crystal & symmetry & method & formation energy from the elements [eV per atom] \\
\hline
BaAgCuTe$_{2}$ & P3m1 & HSE06+D3 & -0.9 \\